Simulation summary

We ran r²SCAN on an O atom (bonded to 2 In and 1 Zn; to 2 In and 2 Zn without the defect; 2.62 Å from the defect) at an O vacancy (charge +2; the missing O was bonded to 3 In and 1 Zn; nearest metals Zn at 1.7 Å, In at 2.2 Å, In at 2.3 Å, Ga at 3.1 Å and Ga at 3.3 Å) in InGaZnO4 (amorphous) (remark: not checked against measurements; a learned potential made the glass; includes a lasting rearrangement of the glass; without the cell's charged background, about 0.2 eV higher per unit of positive charge; with the core hole its sign may differ) and found that its O 1s binding energy shift without final-state effects, relative to the O average in the defect-free film is -0.05 eV and its initial-state contribution to the O 1s binding energy shift, referenced to the same atom with no defect present is -0.34 eV.
We ran r2SCAN (VASP) on Si-site Sb substitution at the I3 (T2) fault lying in the (0001) plane of hexagonal silicon (No. 194) (q = +1) (remark: not checked against measurements) and found that its segregation energy at the site closest to the fault plane (negative = bound) is -0.007 eV.